Calculated properties

* ScCu4In3O8 in P2/m, P substituting for O (site 2 of 4), 1 in 16: MACE-MPA-0 (machine-learned potential) substitution energy E_sub 4.3 eV